Calculated properties

GaAs, doped with 10^16.4 cm⁻³ Zn, grown at 600 °C with anion share 0.2 and 10^−1 bar of hydrogen, annealed at 400 °C | Our DFT code (r2SCAN) (remark: an upper limit) | log10 of the compensating charge per cm³: 12
SnS grown at 250 °C (anion share 1) with Na at a doping level of 10^17.6 cm⁻³ | VASP (PBEsol) (remark: an upper limit) | log10 of the compensating charge per cm³: 12
CuAlS2 grown at 950 °C (anion share 1, Cu share 1) with Mg at a doping level of 10^15 cm⁻³ | HSE (33% exact exchange) defect energies with mass action | log10 of the compensating charge per cm³: 17.28 | supersaturation: -1.09 eV
Ga-doped GeSi (16% Si, [Ga] = 10^20.11 cm⁻³) grown at 800 °C | Our DFT code (r2SCAN) (remark: an upper limit) | log10 of the compensating charge per cm³: 12
GaAs grown at 475 °C (anion share 0.7) with Cd at a doping level of 10^17.5 cm⁻³ | Our DFT code (r2SCAN) (remark: an upper limit) | log10 of the compensating charge per cm³: 12
aluminum-doped germanium with a dopant concentration of 10^19.75 cm⁻³, grown at 900 °C under a hydrogen partial pressure of 10^−1.5 bar and subsequently annealed at 725 °C | Our DFT code (r2SCAN) (remark: an upper limit) | log10 of the compensating charge per cm³: 12
GeSi alloy (Si content: 45%, Al concentration: 10^17.8/cm³, growth: 600 °C in 10^−1 bar hydrogen, post-growth anneal: 300 °C) | HSE (25% exact exchange in Si, 33% in Ge) defect energies with mass action (remark: an upper limit) | log10 of the compensating charge per cm³: 12
gallium-doped germanium grown at 575 °C with a dopant concentration of 10^19.8 cm⁻³ | VASP (PBEsol with hybrid band edges) (remark: an upper limit) | log10 of the compensating charge per cm³: 12